Computed values

With TASK, we obtain for TlScF$_{6}$ (R$\bar{3}$) (remark: doubtful) a hole effective mass m$_{h}$* harmonically averaged over directions of 7.233 mₑ. With DFT (r2SCAN), we obtain for Y$_{2}$NiGe$_{6}$ (Amm2) (remark: doubtful: the k-mesh, or the interpolation on it, may be too coarse) an electronic density of states near the Fermi level (within about 0.2 eV) of 0.239 states/eV per atom. Calculations on PbGeSO$_{6}$ (P312) with DFT (PBEsol) yield an average volume per atom of 12.0 A^3/atom. Experiment gives SnS (Pnma) a band gap of 1.1 eV. Calculations on SnS (stannous sulfide) (P4/nmm) with rev-vdW-DF2 yield a computed band gap of 0.27 eV.